First-principles data

MgNi3F8 [R-3m, rhombohedral]
functional: r²SCAN+U+rVV10
computed monolayer energy gap: 5.17 eV
computed minimum spin-conserving direct band gap of the monolayer: 5.22 eV

Y2NBr3 [C2/m]
functional: HSE06
computed monolayer energy gap: 2.99 eV

manganese bromide [P-3m1, trigonal]
functional: HSE06
computed monolayer energy gap: 4.12 eV

Mo3SeCl7 [P3m1, trigonal]
functional: HSE06
computed monolayer energy gap: 2.57 eV

C12H10Cu2N4O8 [P21/c, monoclinic]
functional: HSE06
computed monolayer energy gap: 3.27 eV

ordered SnI0.5Br1.5 [C2/m, monoclinic]
functional: HSE06
computed monolayer energy gap: 2.90 eV

YPO4·2H2O [C2/c, monoclinic]
functional: HSE06
computed monolayer energy gap: 6.59 eV

BaSn2Cl6 [C2/m, monoclinic]
functional: HSE06
computed monolayer energy gap: 4.59 eV

InAsSe [Pnma]
functional: HSE06
computed monolayer energy gap: 1.86 eV

beryllium telluride [P-3m1, trigonal]
functional: r²SCAN+rVV10
computed monolayer energy gap: 2.36 eV
computed minimum vertical band gap of the free-standing layer: 3.14 eV
computed monolayer bandgap with SOC: 2.06 eV

ordered SbTe0.5S2.5 [Cmcm, orthorhombic]
functional: r²SCAN+rVV10
computed monolayer energy gap: 0.94 eV
computed minimum vertical band gap of the free-standing layer: 0.96 eV
computed monolayer bandgap with SOC: 0.92 eV

zirconium nitride bromide [Pmmn, orthorhombic]
functional: HSE06
computed monolayer energy gap: 2.91 eV